triclinic Si4CSn2Ge (P1) was studied in hybrid DFT (HSE06) (remark: doubtful: it includes the strain energy of another functional's geometry), where its energy relative to the Cm order with 100% unlike pairs equals -72.16 meV/atom. triclinic ZnAuAg3 (P1) was studied in N12 (remark: doubtful: it includes the strain energy of another functional's geometry), where its energy relative to the Cm order with 100% unlike pairs equals 12.49 meV/atom. monoclinic Sc2CrMnCSi2 (Cm) (Cm ordered phase, 33% dissimilar pairs) was studied in AM05 (remark: doubtful: it includes the strain energy of another functional's geometry), where its energy relative to the Cm order with 100% unlike pairs equals -9.884 meV/atom. monoclinic Rb4ZnCdGeSn (Cm) (Cm ordered phase, 67% dissimilar pairs) was studied in PET-OMat-S (machine-learned potential), where its energy relative to the Cm order with 100% unlike pairs equals 1.263 meV/atom. monoclinic Li2AgTaSeS3 (Cm) (Cm ordered phase, 50% dissimilar pairs) was studied in DFT (r2SCAN) (remark: doubtful: it includes the strain energy of another functional's geometry), where its energy relative to the Cm order with 100% unlike pairs equals 206.9 meV/atom. Within hybrid DFT (HSE06), monoclinic CsIBr (C2/m) (C2/m ordered phase, 50% dissimilar pairs) is found to have an energy relative to the Cm order with 100% unlike pairs of -47.46 meV/atom. Within DFT (LDA), Ag2ZnSnS3Te (Cm) (Cm order with 67% unlike pairs) (remark: doubtful: it includes the strain energy of another functional's geometry) is found to have an energy relative to the Cm order with 100% unlike pairs of 24.67 meV/atom.